Computed values

LDA gives wurtzite AlN with Ca on 8.33% of the cation sites and Hf on 8.33% of the cation sites ((0001) film at +1% biaxial strain, one quasi-random Al40Ca4Hf4N48 cell) (remark: not checked against measurements) a static dielectric constant perpendicular to c at fixed strain of 9.22 and a low-frequency dielectric constant for E ∥ c, clamped cell of 11.84.
rev-vdW-DF2 gives one Bi atom on free-standing monolayer 1H-NbS2 with one S vacancy in the upper face (at the transition state for passing through) a structural deformation energy of the sheet of 5.58 eV.